Simulation summary

Al2O3 on (001) silicon, O atom (bonded to 3 Al at 1.82 to 2.15 Å; 4.8 Å from the defect's centre; 6.5 Å into the amorphous Al2O3 from the interface) at an O vacancy (charge 0; 3.8 Å into the amorphous Al2O3 from the interface) in a stack by PBEsol ΔSCF on HSE06 geometries (remark: atoms' shifts narrowly missed their lab check; one small model of the interface; includes a wider rearrangement of the stack; not converged with the cell's size) → core-level shift (CLS) of O 1s from its mean binding energy inside the pristine (defect-free) amorphous Al2O3 0.49 eV, initial-state contribution to the O 1s core-level shift relative to the mean line position inside defect-free amorphous Al2O3 0.87 eV
amorphous Al2O3 on an amorphous InGaZnO4 substrate, O atom (bonded to 1 S at 1.61 Å and 2 Ga at 1.96 to 2.05 Å; bonded to the added S; 2.5 Å into the amorphous InGaZnO4 from the interface) at an O vacancy with added S (charge +6; 2.3 Å into the amorphous InGaZnO4 from the interface) in a stack by r²SCAN ΔSCF on HSE06 geometries (remark: atoms' shifts narrowly missed their lab check; one small model of the interface; includes a wider rearrangement of the stack; an unsure alignment; atoms move off their sites; the passivant doesn't stay bonded at the defect) → O 1s core-level shift relative to the same atom in the defect-free structure 3.06 eV
amorphous HfO2 on an amorphous SiO2 substrate, O atom (bonded to 1 H at 1.01 Å, 1 Si at 1.65 Å and 1 Hf at 2.24 Å; bonded to the added H; 0.2 Å into the amorphous HfO2 from the interface) at interstitial H (charge +1; 0.1 Å into the amorphous SiO2 from the interface) in a stack by PBEsol ΔSCF on HSE06 geometries (remark: atoms' shifts narrowly missed their lab check; one small model of the interface) → O 1s core-level shift relative to the same atom in the defect-free structure 2.36 eV, O 1s initial-state shift referenced to the same atom without the defect 1.76 eV, final-state (screening) contribution to the O 1s binding energy shift relative to the same atom in the defect-free structure 0.60 eV
(101)-oriented α-cristobalite SiO2 with a single-silanol surface concentration of 4.9 × 10¹⁴ cm⁻², O atom (in C9H17N2O3Zr; bonded to C and O; accepting an H bond from O; one of 2 alike) of the adsorbed product of the step O-Zr(C5H5)(NMe2)2* + O3 → O-Zr(NMe2)2(C5H5O3)* (earlier: ZrCp(NMe2)3 binds at O-H and loses NMe2 as HNMe2), θ = 0.61 nm⁻² by PBEsol ΔSCF on r²SCAN+rVV10 geometries (remark: not checked against measurements; the product may have lower forms; less sure, as electrons probably drifted into a level that the hole pulls down) → O 1s core-level shift with respect to O bound to another O in gaseous O3 -2.46 eV
amorphous In-Ga oxide (In:Ga = 1:2), O atom (of a hydroxyl; neighbours Ga at 1.88 Å (which has 5 O), Ga at 1.88 Å (5 O); H at 0.977 Å; 0.98 Å from the defect) at interstitial H (charge -1; as a hydroxyl; nearest metals Ga at 2.4 Å, Ga at 2.4 Å, Ga at 2.5 Å, In at 2.6 Å and Ga at 3.1 Å) by r²SCAN ΔSCF (remark: a learned potential made the glass; metals trap two of the electrons, and in HSE06 such forms are almost never as stable as charge +1; includes a lasting rearrangement of the glass; without the cell's charged background, about 0.2 eV higher per unit of positive charge) → O 1s binding energy relative to the average for oxygen in the defect-free film 0.80 eV
orthorhombic-phase (100) Hf0.5Zr0.5O2 on top of a-SiO2, O atom (bonded to 1 Si at 1.58 Å and 1 Hf at 2.00 Å with an angle of 125°; 3.7 Å from the defect's centre; 0.7 Å into the amorphous SiO2 from the interface) at an O vacancy with added 2 F (charge 0; 0.7 Å into the orthorhombic Hf0.5Zr0.5O2 from the interface) in a stack by PBEsol ΔSCF on HSE06 geometries (remark: atoms' shifts narrowly missed their lab check; one small model of the interface; the alloy is an ordered stand-in) → O 1s core-level shift relative to the same atom in the defect-free structure -0.84 eV, O 1s initial-state shift referenced to the same atom without the defect -0.99 eV, final-state (screening) contribution to the O 1s binding energy shift relative to the same atom in the defect-free structure 0.15 eV
clean (110) surface of InP, O atom (bonded to P and In of the surface) of reacted RuO4 (split into O3Ru (on In and P) and O (on In and P)), θ = 0.68 nm⁻² by r²SCAN ΔSCF on r²SCAN+rVV10 geometries (remark: not checked against measurements; other products may be lower) → O 1s core-electron binding energy shift (ΔCEBE) relative to O bound to Ru in an isolated RuO4 molecule -3.07 eV, initial-state term of ΔEB(O 1s) relative to O attached to Ru in RuO4 gas -1.94 eV, final-state effect on the O 1s core-electron binding energy shift from O bonded to Ru in gaseous RuO4 -1.13 eV
amorphous indium zinc oxide with an atomic In:Zn ratio of 1:5, O atom (neighbours Zn at 2.00 Å (which has 4 O), Zn at 2.00 Å (3 O), Zn at 2.14 Å (4 O), In at 2.22 Å (6 O); 3.25 Å from the defect) at an O vacancy (charge 0; the missing O was bonded to 4 Zn; nearest metals Zn at 1.6 Å, Zn at 1.8 Å, Zn at 1.8 Å, Zn at 2.2 Å and Zn at 2.7 Å) by LAK ΔSCF on r²SCAN geometries (remark: not checked against measurements; a learned potential made the glass; it may ionize in a larger cell) → O 1s binding energy relative to the average for oxygen in the defect-free film -0.26 eV